Computed values

A (110)-oriented surface of Cr2W3 [P4/mmm] (6.4 Å thick layer) was studied in r2SCAN+rVV10, where its computed electronic band gap equals 0.00 eV. Within r2SCAN meta-GGA, the (11-20) surface of KRhF6 [R-3] (11.2 Å film) is found to have a computed electronic band gap of 0.17 eV. A (100)-oriented surface of Ga2ZnV [I-4m2] (7.3 Å thick layer) was studied in DFT (PBEsol), where its computed electronic band gap equals 0.00 eV. Within HSE06+D3, a 2D sheet of ScI3 (scandium(III) iodide) [R-3] (number of layers: 3) is found to have a computed electronic band gap of 3.26 eV.